With DFT (r2SCAN), we obtain for half-Heusler titanium cobalt antimonide an electron effective mass m* of 2.02 m₀. With DFT-LDA, we obtain for an atomically thin sheet of rhombohedral scandium chloride (R-3) (3L) an electron effective mass m* of 2.08 m₀.